Calculated properties

formula  space group  system  method  remark  workfunction [eV]
L21 VNi₂Ga (110)  -  6.1 Å film  HSE06  -  4.5
CuIn₅ (100)  I4/mcm  7.0 Å film  WC  -  3.9
Au₂PdSn (100)  I4̄m2  6.1 Å film  HSE12s  -  4.7
Sc₂CoGa  -  (110) slab, about 9 Å thick, with Al for the outermost Ga  HSE06  -  3.8
RhPdBi₄ (101)  P4/mmm  3.9 Å film  r2SCAN  -  4.3
LuCd  -  (110) slab, about 13 Å thick, with Hg for the outermost Cd  PBEsol  -  3.8
YZnSn₂ (100)  P4/nmm  6.5 Å film  r2SCAN+SOC  -  4.2
Fe₃Pt₂  -  (001) slab, about 9 Å thick ({100} on the underlying cubic axes)  PBEsol  -  4.6
BaY₂Ag₃  -  (110) slab, about 8 Å thick (on the ordered crystal's own axes), with Ca for the outermost Ba  PBEsol  -  3.2
CrMo₃C₂N₂ (112̄0)  P3m1  4.2 Å film  HSE06  -  4.2
LaPdAuGe₂  -  (100) slab, about 9 Å thick (on the ordered crystal's own axes), with Cu for the outermost Au  PBEsol  -  4.0
YZnGa₃ (100)  I4mm  12.5 Å film  r2SCAN+SOC  -  4.1
CaLa₂Ag₆ (101̄0)  P6/mmm  7.1 Å film  PBEsol  -  3.5
HfZrS₂Te₂  C2/m  2D slab, 2 layers  r2SCAN+SOC  -  5.0
Sc₃Ir₂Cu (110)  P4/mmm  8.9 Å film  BEEF-vdW  -  4.0
Pd₂Ni₂Zn₃ (101̄1)  R3̄m  10.5 Å film  PBEsol  -  4.3
Pd8AuIn2  C2/m  (110) surface, 7.7 Å film  vdW-DF-cx  -  4.6
TiRu₃P₂ (010)  Pmc2₁  6.8 Å film  r2SCAN  -  3.9
Nb₂CSe₂  -  2D slab  PBEsol  doubtful  5.1
Pt7Ga2Sn  I4/mmm  (100) surface, 6.1 Å film  r2SCAN  -  5.0
Ti₂ZnAl₃ (100)  Cmmm  3.8 Å film  r2SCAN  -  4.2
CoTi₂S₄ (100)  C2/m  5.5 Å film  PBEsol  -  3.4
Zr₆PtPd (100)  I4/mmm  7.0 Å film  HSE06  -  3.8
Sr₂Au₂Bi (110)  Cmmm  9.0 Å film  optB88-vdW  -  2.9